Calculated properties

- SrLaIr4Ge4 (space group P4/mmm, #123): DFT (r2SCAN) optical reflectivity R at 450 nm 43 %, optical reflectivity R at 550 nm 40 %, optical reflectivity R at 633 nm 42 %, optical reflectivity R at 650 nm 43 %